Within r²SCAN+rVV10, Sr₂Sn(100) (Pnma) is found to have a surface energy σ of 0.67 J/m^2.